InAl3P3Sb in Pmm2
functional: DFT-r2SCAN
conduction-band effective mass: 0.30 m0